Simulation summary

Formula & Space group & Functional & Average DOS within approximately ±0.4 eV of the Fermi level [states/eV per atom] \\
\hline
Ti$_2$VFe & P4/mmm & OFR2 & 1.062 \\